Computed values

Within LAK on r2SCAN geometries, an O atom (bonded to 3 Ga; 3.62 Å from the defect) at an O vacancy holding one H (charge +1; as H on metal; the missing O was bonded to 1 In, 2 Ga and 1 Zn; nearest metals Ga at 2.0 Å, Zn at 2.1 Å, In at 2.3 Å, Ga at 2.4 Å and Ga at 3.4 Å) in amorphous oxide with a metal composition of In:Ga:Zn = 2:3:1 (remark: such values missed their lab check; a learned potential made the glass; includes a lasting rearrangement of the glass) is found to have an oxygen-17 quadrupolar coupling C_Q of 4.71 MHz.

Within DFT-r2SCAN, an O atom (bonded to 3 In and 1 Ga; 3.93 Å from the defect) at interstitial H (charge +1; as a hydroxyl; nearest metals Ga at 2.5 Å, In at 2.5 Å, In at 2.6 Å, In at 2.6 Å and In at 3.1 Å) in indium gallium oxide (amorphous, 3 In per 1 Ga) (remark: such values missed their lab check; a learned potential made the glass) is found to have an oxygen-17 quadrupolar coupling C_Q of -2.58 MHz and an electric-field-gradient (EFG) asymmetry η of 0.61.

An O atom (bonded to 4 In; 3.72 Å from the defect) at an O vacancy (charge +2; the missing O was bonded to 3 In and 1 Zn; nearest metals Zn at 2.0 Å, In at 2.4 Å, In at 2.5 Å, In at 2.6 Å and In at 3.3 Å) in indium zinc oxide (amorphous, 2 In per 1 Zn) was studied in LAK on r2SCAN geometries (remark: such values missed their lab check; a learned potential made the glass), where its oxygen-17 quadrupolar coupling C_Q equals -3.10 MHz.

Within HSE06 on r2SCAN geometries, an O atom (bonded to 2 In and 2 Zn; 3.88 Å from the defect) at an O vacancy holding one H (charge -1; as H on metal; the missing O was bonded to 2 In and 2 Zn; nearest metals In at 1.6 Å, In at 2.0 Å, Zn at 2.1 Å, Zn at 3.2 Å and Zn at 3.5 Å) in amorphous oxide with a metal composition of In:Ga:Zn = 5:1:3 (remark: such values missed their lab check; a learned potential made the glass; metals trap two of the electrons, and in HSE06 such forms are almost never as stable as charge +1; the sign means little, as η is near 1) is found to have an oxygen-17 quadrupolar coupling C_Q of 1.94 MHz.

Within LAK on r2SCAN geometries, an O atom (bonded to 3 In and 1 Ga; to 2 In and 1 Ga without the defect; 3.36 Å from the defect) at an O vacancy (charge +2; the missing O was bonded to 4 In; nearest metals In at 2.3 Å, In at 2.3 Å, In at 2.5 Å, In at 2.7 Å and Ga at 3.8 Å) in indium gallium oxide (amorphous, 2 In per 1 Ga) (remark: such values missed their lab check; a learned potential made the glass) is found to have an oxygen-17 quadrupolar coupling C_Q of 2.78 MHz.

Within HSE06 on r2SCAN geometries, an O atom (bonded to 2 In and 1 Ga; 3.78 Å from the defect) at interstitial H (charge -1; as a hydroxyl; nearest metals Ga at 2.3 Å, Zn at 2.6 Å, Ga at 2.6 Å, In at 2.8 Å and Zn at 2.9 Å) in amorphous In-Ga-Zn oxide (In:Ga:Zn = 1:4:1) (remark: such values missed their lab check; a learned potential made the glass; metals trap two of the electrons, and in HSE06 such forms are almost never as stable as charge +1; includes a lasting rearrangement of the glass) is found to have an oxygen-17 quadrupolar coupling C_Q of 4.94 MHz.

Within DFT-r2SCAN, an O atom (bonded to 1 In, 1 Ga and 1 Zn at 1.82 to 2.07 Å) in amorphous oxide with a metal composition of In:Ga:Zn = 10:1:1 (defect-free, melt-quenched sample 7) (remark: such values missed their lab check; a learned potential made the glass) is found to have an oxygen-17 quadrupolar coupling C_Q of 4.54 MHz and an electric-field-gradient (EFG) asymmetry η of 0.70.

Within LAK on r2SCAN geometries, an O atom (bonded to 2 Ga and 1 Zn; 3.31 Å from the defect) at an O vacancy holding one H (charge +1; as H on metal; the missing O was bonded to 2 Ga and 1 Zn; nearest metals Ga at 1.6 Å, Zn at 2.3 Å, Ga at 2.8 Å, Ga at 2.8 Å and Ga at 3.2 Å) in amorphous Ga-Zn oxide (Ga:Zn = 5:1) (remark: such values missed their lab check; a learned potential made the glass) is found to have an oxygen-17 quadrupolar coupling C_Q of 5.50 MHz.

An O atom (bonded to 3 Ga; 3.80 Å from the defect) at an O vacancy holding one H (charge -1; as H on metal; the missing O was bonded to 3 Ga; nearest metals Ga at 1.5 Å, Ga at 1.7 Å, Ga at 2.0 Å, Ga at 3.1 Å and Ga at 3.3 Å) in amorphous Ga2O3 was studied in LAK on r2SCAN geometries (remark: such values missed their lab check; a learned potential made the glass; metals trap two of the electrons), where its oxygen-17 quadrupolar coupling C_Q equals 5.12 MHz.

An O atom (bonded to 1 In and 2 Ga at 1.85 to 2.21 Å) in indium gallium oxide (amorphous, 1 In per 2 Ga) (defect-free, melt-quenched sample 8) was studied in HSE06 on r2SCAN geometries (remark: such values missed their lab check; a learned potential made the glass), where its oxygen-17 quadrupolar coupling C_Q equals 5.09 MHz.

An O atom (bonded to 2 Ga and 1 Zn; 3.67 Å from the defect) at interstitial H (charge -1; as a hydroxyl; nearest metals Ga at 2.4 Å, Ga at 2.5 Å, Ga at 2.6 Å, Ga at 2.8 Å and Zn at 3.0 Å) in gallium zinc oxide (amorphous, 2 Ga per 1 Zn) was studied in HSE06 on r2SCAN geometries (remark: such values missed their lab check; a learned potential made the glass; metals trap two of the electrons; includes a lasting rearrangement of the glass), where its oxygen-17 quadrupolar coupling C_Q equals 6.57 MHz.

An O atom (bonded to 1 In and 3 Zn at 1.96 to 2.10 Å) in amorphous In-Zn oxide (In:Zn = 1:5) (defect-free, quenched sample 4) was studied in HSE06 on r2SCAN geometries (remark: such values missed their lab check; a learned potential made the glass; the sign means little, as η is near 1), where its oxygen-17 quadrupolar coupling C_Q equals 3.30 MHz.

Within DFT-r2SCAN, an O atom (bonded to 1 In and 3 Zn at 1.95 to 2.11 Å) in amorphous In-Zn oxide (In:Zn = 1:3) (defect-free, quenched sample 7) (remark: such values missed their lab check; a learned potential made the glass) is found to have an oxygen-17 quadrupolar coupling C_Q of -1.77 MHz and an electric-field-gradient (EFG) asymmetry η of 0.70.

An O atom (bonded to 3 Ga at 1.87 to 2.27 Å) in amorphous In-Ga oxide (In:Ga = 1:5) (defect-free, quenched sample 7) was studied in HSE06 on r2SCAN geometries (remark: such values missed their lab check; a learned potential made the glass), where its oxygen-17 quadrupolar coupling C_Q equals 5.96 MHz.

An O atom (bonded to 4 In; 2.56 Å from the defect) at interstitial H (charge -1; as H on metal; nearest metals In at 2.0 Å, In at 2.1 Å, In at 2.4 Å, In at 2.8 Å and In at 3.3 Å) in a-In2O3 was studied in DFT-r2SCAN (remark: such values missed their lab check; a learned potential made the glass; usually not the lowest form at this charge), where its oxygen-17 quadrupolar coupling C_Q equals 2.23 MHz and its electric-field-gradient (EFG) asymmetry η equals 0.51.

An O atom (bonded to 3 In; to 4 In without the defect; 3.72 Å from the defect) at interstitial H (charge -1; as a hydroxyl; nearest metals In at 2.4 Å, In at 2.7 Å, In at 2.8 Å, In at 2.8 Å and Zn at 3.2 Å) in amorphous In-Zn oxide (In:Zn = 5:1) was studied in HSE06 on r2SCAN geometries (remark: such values missed their lab check; a learned potential made the glass; it may ionize in a larger cell; metals trap two of the electrons, and in HSE06 such forms are almost never as stable as charge +1; includes a lasting rearrangement of the glass), where its oxygen-17 quadrupolar coupling C_Q equals 4.76 MHz.

An O atom (bonded to 2 In and 2 Zn at 1.98 to 2.17 Å) in indium zinc oxide (amorphous, 1 In per 1 Zn) (defect-free, melt-quenched sample 6) was studied in HSE06 on r2SCAN geometries (remark: such values missed their lab check; a learned potential made the glass; the sign means little, as η is near 1), where its oxygen-17 quadrupolar coupling C_Q equals 3.23 MHz.

An O atom (bonded to 4 Zn; 3.21 Å from the defect) at an O vacancy (charge 0; the missing O was bonded to 4 Zn; nearest metals Zn at 1.3 Å, Zn at 1.7 Å, Zn at 1.8 Å, Zn at 2.9 Å and Zn at 3.5 Å) in gallium zinc oxide (amorphous, 1 Ga per 5 Zn) was studied in LAK on r2SCAN geometries (remark: such values missed their lab check; a learned potential made the glass), where its oxygen-17 quadrupolar coupling C_Q equals 0.83 MHz.

An O atom (bonded to 2 In and 1 Ga; 2.01 Å from the defect) at interstitial H (charge -1; as a hydroxyl; nearest metals Ga at 2.5 Å, In at 2.6 Å, In at 2.7 Å, Zn at 2.8 Å and In at 2.8 Å) in amorphous In-Ga-Zn oxide (In:Ga:Zn = 3:1:1) was studied in LAK on r2SCAN geometries (remark: such values missed their lab check; a learned potential made the glass; it may ionize in a larger cell; metals trap two of the electrons, and in HSE06 such forms are almost never as stable as charge +1), where its oxygen-17 quadrupolar coupling C_Q equals 3.93 MHz.

An O atom (neighbours Zn at 1.88 Å (which has 4 O), Zn at 1.98 Å (2 O), Zn at 2.01 Å (4 O), Zn at 2.12 Å (4 O); 3.12 Å from the defect) at an O vacancy with one H 2.6 Å away (charge -1; as H on metal; the missing O was bonded to 4 Zn; the metals nearest to the vacant site are Zn at 1.5 Å, Zn at 1.6 Å, Zn at 1.8 Å, Zn at 2.1 Å and Zn at 3.5 Å) in amorphous Ga-Zn oxide (Ga:Zn = 1:2) was studied in LAK on r2SCAN geometries (remark: such values missed their lab check; a learned potential made the glass; metals trap two of the electrons, and in HSE06 such forms are almost never as stable as charge +1; the sign means little, as η is near 1), where its oxygen-17 quadrupolar coupling C_Q equals 1.14 MHz and its electric-field-gradient (EFG) asymmetry η equals 0.83.

Within HSE06 on r2SCAN geometries, an O atom (bonded to 2 Ga and 1 Zn; 2.78 Å from the defect) at an O vacancy holding one H (charge -1; as H on metal; the missing O was bonded to 1 Ga and 3 Zn; nearest metals Ga at 1.8 Å, Zn at 2.6 Å, Zn at 2.6 Å, Zn at 2.7 Å and Ga at 2.8 Å) in gallium zinc oxide (amorphous, 1 Ga per 1 Zn) (remark: such values missed their lab check; a learned potential made the glass; metals trap two of the electrons; includes a lasting rearrangement of the glass) is found to have an oxygen-17 quadrupolar coupling C_Q of 5.79 MHz.

Within LAK on r2SCAN geometries, an O atom (bonded to 2 In and 1 Zn; 3.28 Å from the defect) at an O vacancy holding one H (charge +1; as H on metal; the missing O was bonded to 3 In; nearest metals In at 2.1 Å, In at 2.3 Å, In at 2.5 Å, In at 3.1 Å and In at 3.2 Å) in amorphous oxide with a metal composition of In:Ga:Zn = 4:1:1 (remark: such values missed their lab check; a learned potential made the glass) is found to have an oxygen-17 quadrupolar coupling C_Q of 3.99 MHz.

An O atom (bonded to 3 Ga; 3.03 Å from the defect) at an O vacancy with one H 3.2 Å away (charge -1; as H on metal; the missing O was bonded to 3 In and 1 Ga; the metals nearest to the vacant site are Ga at 1.7 Å, In at 1.8 Å, In at 2.5 Å, Ga at 3.6 Å and Ga at 3.7 Å) in indium gallium oxide (amorphous, 1 In per 1 Ga) was studied in HSE06 on r2SCAN geometries (remark: such values missed their lab check; a learned potential made the glass; metals trap two of the electrons, and in HSE06 such forms are almost never as stable as charge +1), where its oxygen-17 quadrupolar coupling C_Q equals 5.79 MHz.

Within LAK on r2SCAN geometries, an O atom (of a hydroxyl; neighbours Zn at 1.97 Å (which has 4 O), In at 2.14 Å (6 O); H at 1.004 Å; 1.0 Å from the defect) at interstitial H (charge -1; as a hydroxyl; nearest metals Zn at 2.3 Å, In at 2.5 Å, Zn at 2.6 Å, In at 2.8 Å and In at 2.8 Å) in amorphous oxide with a metal composition of In:Ga:Zn = 2:1:3 (remark: such values missed their lab check; a learned potential made the glass; it may ionize in a larger cell; metals trap two of the electrons, and in HSE06 such forms are almost never as stable as charge +1) is found to have an oxygen-17 quadrupolar coupling C_Q of 5.16 MHz and an electric-field-gradient (EFG) asymmetry η of 0.28.

An O atom (bonded to 4 Zn; 3.53 Å from the defect) at interstitial H (charge -1; as a hydroxyl; nearest metals Zn at 2.3 Å, Zn at 2.5 Å, Zn at 2.5 Å, Zn at 2.6 Å and Ga at 2.9 Å) in amorphous oxide with a metal composition of In:Ga:Zn = 1:1:4 was studied in DFT-r2SCAN (remark: such values missed their lab check; a learned potential made the glass; it may ionize in a larger cell; metals trap two of the electrons, and in HSE06 such forms are almost never as stable as charge +1; includes a lasting rearrangement of the glass; the sign means little, as η is near 1), where its oxygen-17 quadrupolar coupling C_Q equals -1.87 MHz and its electric-field-gradient (EFG) asymmetry η equals 0.98.

Within DFT-r2SCAN, an O atom (bonded to 1 In, 2 Ga and 1 Zn; 3.03 Å from the defect) at an O vacancy holding one H (charge -1; as H on metal; the missing O was bonded to 2 Ga and 1 Zn; nearest metals Ga at 1.7 Å, Zn at 1.9 Å, Ga at 2.5 Å, Zn at 3.2 Å and Ga at 3.3 Å) in amorphous In-Ga-Zn oxide (In:Ga:Zn = 1:3:6) (remark: such values missed their lab check; a learned potential made the glass; it may ionize in a larger cell; metals trap two of the electrons, and in HSE06 such forms are almost never as stable as charge +1) is found to have an oxygen-17 quadrupolar coupling C_Q of -4.17 MHz and an electric-field-gradient (EFG) asymmetry η of 0.80.

Within LAK on r2SCAN geometries, an O atom (bonded to 1 In and 2 Ga; 3.38 Å from the defect) at an O vacancy (charge +2; the missing O was bonded to 2 Ga and 1 Zn; nearest metals Zn at 2.1 Å, Ga at 2.4 Å, Zn at 2.9 Å, Ga at 2.9 Å and In at 3.1 Å) in amorphous InGaZnO4 (remark: such values missed their lab check; a learned potential made the glass) is found to have an oxygen-17 quadrupolar coupling C_Q of 5.10 MHz.

Within LAK on r2SCAN geometries, an O atom (bonded to 2 In and 1 Zn; 3.07 Å from the defect) at interstitial H (charge -1; as H on metal; nearest metals In at 1.9 Å, Zn at 2.0 Å, In at 2.2 Å, In at 3.2 Å and In at 3.2 Å) in indium zinc oxide (amorphous, 1 In per 2 Zn) (remark: such values missed their lab check; a learned potential made the glass; usually not the lowest form at this charge; the sign means little, as η is near 1) is found to have an oxygen-17 quadrupolar coupling C_Q of -3.64 MHz.

An O atom (bonded to 2 Ga and 1 Zn; 3.29 Å from the defect) at an O vacancy (charge +2; the missing O was bonded to 1 In, 1 Ga and 1 Zn; nearest metals In at 2.2 Å, Ga at 2.3 Å, Zn at 2.4 Å, Zn at 3.2 Å and Zn at 3.3 Å) in amorphous oxide with a metal composition of In:Ga:Zn = 1:1:2 was studied in DFT-r2SCAN (remark: such values missed their lab check; a learned potential made the glass), where its oxygen-17 quadrupolar coupling C_Q equals 3.10 MHz and its electric-field-gradient (EFG) asymmetry η equals 0.57.